Computed values

solid Ti2(iPr-amd)2Cl6, molecular crystal, space group P21/c, 2 formula units per primitive cell
functional: rev-vdW-DF2
mean Ti-Cl bond length: 2.386 Å
mean Ti-N bond length: 2.043 Å
shortest intermolecular Cl-H contact: 2.57 Å
shortest intermolecular H-H contact: 2.23 Å
shortest intermolecular C-H contact: 2.84 Å